Calculated properties

Crystal  Symmetry  Case  Theory  Remark  Principal component of A(⁵⁹Co) with the smallest absolute value [MHz]  Cobalt-59 hyperfine coupling tensor eigenvalue with the second-largest absolute value [MHz]  ⁵⁹Co principal hyperfine coupling constant of largest magnitude [MHz]  Core contribution to the ⁵⁹Co Fermi-contact hyperfine constant [MHz]
zinc-blende SiGe  F-43m  interstitial Co, an ordered alloy, charge 0, spin 3/2, about Td symmetry, nucleus: Co with 4 Si at 2.44 to 2.45 Å and 6 Ge at 2.80 to 2.81 Å, part of the defect and with the most spin  HSE  transition-metal guests' couplings missed their lab check; the orbital term is left out, and may be large  281  281  281  -153